Computed values

With r2SCAN+rVV10, we obtain for Sr8Bi3SbTe2 [P1] a volume of 36.0 Å³ per atom. Calculations on ditantalum pentoxide [I4_1/amd] with r²SCAN yield a formation energy of -3.09 eV per atom. When Ta2O5 (phase not stated) is measured, the formation enthalpy is -489 kcal/mol (298 K). Calculations on BaLa2O4 [Fd-3m] with HSE yield a theoretical band gap of 4.86 eV. With r²SCAN, we obtain for LiCu4Cd10Ga5S20 [P2] a density of 4.50 g/cm³, an energy above competing phases of 46 meV/atom and a cohesive energy of 3.28 eV/atom. Calculations on Zn3BeTe4 [R3m] with r2SCAN+rVV10 yield a theoretical band gap of 2.18 eV. With HSE, we obtain for iron orthotantalate [P2/c] a largest atomic moment of 4.03 μB, a magnetisation of 0.00 T and a lead of parallel spins over the best other order of -18 meV per magnetic atom. As measured, FeTaO4 (P42/mnm) has an ordered moment of 2.96 μB (for Fe, 77 K). Calculations on LaCu3Ga2Rh2O12 [Pn-3] with r²SCAN yield a density of 7.14 g/cm³, an energy above competing phases of 7 meV/atom and a cohesive energy of 4.84 eV/atom. Calculations on Sc5Hf2B13 [Pm] with r²SCAN yield a bulk modulus of 189 GPa. Calculations on Cu2HfI6 [P21/c] with r2SCAN+rVV10 yield a volume of 35.1 Å³ per atom. Calculations on Mg4Ge2Te3 [P6_3/mmc] with r2SCAN+rVV10 yield a volume of 23.9 Å³ per atom. Calculations on the (102) surface of NaCa4GaAs2Te3 [P21/c] with r2SCAN+rVV10 yield a surface energy of 0.51 J/m². With r²SCAN, we obtain for PdHfS2 [P2_1/m] a net magnetic moment of 0.00 μB per atom. Calculations on Li12Ca6PbSi5S24 [P222] with r2SCAN+rVV10 yield a shear modulus of 24 GPa and a Young's modulus of 61 GPa. Calculations on Y2CuPO2 [P6_3/mmc] with r²SCAN yield a bulk modulus of 130 GPa. With r2SCAN+rVV10, we obtain for a (0001) slab of alpha-quicksilver a work function of 4.67 eV. Experiment gives Hg (solid, R-3m) a work function of 4.46 eV (polycrystal, 173 K, photoemission). Calculations on La6Ti4TcSb6SiO36 [P3] with r²SCAN yield a bulk modulus of 146 GPa.